Simulation summary

With HSE, we obtain for tetragonal calcium titanate [I4/mcm] (uniaxially strained by -0.75% along [001]) an average lateral strain of 0.230 %. Calculations on Co$_{6}$RhRu$_{3}$ [P3m1] (+4.5% strain along [1$\bar{1}$00], no Poisson relaxation) with GGA-PBEsol yield an average nearest-neighbor distance of 2.495 Å, a smallest first-neighbour distance of rhodium of 2.590 Å and a longest Rh bond length in the first coordination shell of 2.680 Å. With r²SCAN, we obtain for Zn3InBiSe6 [R3] (on the lattice of Zn3TlInSe6) a conduction-band effective mass of 0.23 m_e. With r²SCAN, we obtain for Pb3STe2 [P-3m1] a ΔH$_{f}$ of -0.55 eV atom⁻¹. Calculations on Hg$_{2}$Mg$_{2}$Te$_{5}$Zn [R3m] (R3m atomic arrangement with 12% mixed pairs) with GGA-PBEsol yield a ΔH$_{f}$ of -0.44 eV atom⁻¹. Calculations on FeCo4Pt6Zn [Pmm2] with HSEsol yield a calculated band gap of 0.00 eV. Calculations on MoPtS$_{6}$V [Cm] (under 4 GPa pressure) with mBEEF yield a near-Fermi-level density of states (DOS, window half-width ≈ 0.2 eV) of 0.320 states/eV per atom. Calculations on FeCo4Pt6Ni [Pmm2] with vdW-DF2 (remark: doubtful: it includes the strain energy of another functional's geometry) yield a ΔH$_{f}$ of 0.06 eV atom⁻¹. Calculations on NSn$_{3}$V [C2/m] with PET-OMAD-S (machine-learned potential) (remark: doubtful: the cells may differ in a second way, such as a distortion that only some of them made, so their differences needn't come from the stated change) yield a volume of 20.7 Å³/atom. With DFT-LDA, we obtain for PtS$_{4}$Sn [P$\bar{4}$m2] (uniaxially strained by +2% along [001]) a calculated band gap of 1.26 eV. Calculations on CuGa$_{5}$Ru$_{4}$ [P4/mmm] with HSE yield a near-Fermi-level density of states (DOS, window half-width ≈ 0.2 eV) of 0.356 states/eV per atom. Calculations on C$_{4}$H$_{4}$N$_{2}$O$_{3}$ [P$\bar{1}$] (under 3 GPa pressure) with HSE06+D3 yield a calculated band gap of 3.56 eV. With DFT-LDA, we obtain for HfZr4N5 [I4/mmm] (+1.2% biaxial strain in the (001) plane) a volume of 11.8 Å³/atom. With r²SCAN, we obtain for BaCaIr$_{3}$Rh [R$\bar{3}$m] a volume of 19.1 Å³/atom. With DFT-LDA, we obtain for AsCrSe$_{4}$ [C2/m] (up-up-down spin configuration) a net magnetic moment μ of 0.11 μB/atom. With r²SCAN, we obtain for BaCu$_{2}$Pt$_{3}$ [P6/mmm] (uniaxially strained by +2.4% along [0001]) an average lateral strain of -0.655 %.